r2SCAN+rVV10 gives a free-standing (101) film of 8 cation layers cut from polar orthorhombic (Pca21) ZrO2 (polar axis c, with 3 H2O taken up on each face per 37 Å² cell) (remark: not checked against measurements; the bare film is only metastable; it may have no barrier to the lower form; sensitive to the arrangement of H; only metastable) a change in ionisation energy from the bare film (from the bulk band edge, mean of both faces) of -0.46 eV.
r2SCAN+rVV10 gives a vacuum-separated Hf$_{0.5}$Zr$_{0.5}$O$_{2}$ (110) slab containing 6 cation planes and constructed from the tetragonal structure (space group P42/nmc) (indexed with a = 3.6 Å, b = 3.6 Å, c = 5.2 Å, alternating Hf/Zr layers, coverage of 2 HCl per 26 Å² surface cell on each side) (remark: not checked against measurements; the bare film is only metastable; it may have no barrier to the lower form; sensitive to the arrangement of H; only metastable) a change in ionisation energy from the bare film (from the bulk band edge, mean of both faces) of 0.71 eV.